crystal & system & functional & remark & isotropic ⁶⁹Ga hyperfine coupling a [MHz] & axial ⁶⁹Ga hyperfine coupling b (A∥ = a + 2b) [MHz] \\
\hline
gallium mononitride & point defect $\mathrm{V_{Ga}}$, charge 0, spin 3/2, about C3v symmetry, nucleus: Ga with 4 N at 1.95 to 1.96 Å, 3.56 Å from the atom with the most spin, mean of 3 alike & hybrid DFT (HSE06) & the isotropic part lacks core polarization & -2.38 & 0.17 \\
β-gallium sesquioxide & $\mathrm{Si_{Ga}}$–$\mathrm{V_{Ga}}$ complex, charge -1, spin 1/2, on the Ga site with 4 O at a mean 1.84 Å and the Ga site with 4 O at a mean 1.84 Å, about Cs symmetry, nucleus: Ga with 4 O at 1.84 Å, 4.24 Å from the atom with the most spin & DD-PBE0 on HSE06 geometries & this charge is never the stable one; the isotropic part lacks core polarization & 6.86 & 3.15 \\